First-principles data

At the hybrid DFT (HSE06) level, a normal Si-Si bond close to the Si(001)/SiO2 interface in model 2 (depth 1.9 Å in Si (interface 1), 2 O + 2 Si coordination) (remark: one site in one model) shows a shortest distance across the site, Si-Si (charge state +2) of 2.68 Å.